DFT results

With r²SCAN+SOC, we obtain for BaPtZn (#63) a density of electronic states g(E) within roughly 0.4 eV on either side of the Fermi level of 0.438 states/eV per atom.

With DFT-PBEsol, we obtain for LaPd3Au2 (#191) a density of electronic states g(E) within roughly 0.2 eV on either side of the Fermi level of 0.411 states/eV per atom, a VRH shear modulus G of 56.01 GPa, an E_VRH of 148.8 GPa, a c11 of 211.7 GPa, a c12 of 105.2 GPa and a c13 of 98.58 GPa.